Calculated properties

| Crystal | Space group | Functional | Volume [Å³ per atom] |
|---|---|---|---|
| Ag3TaSeTe3 | R3m | DFT-PBEsol | 25.5 |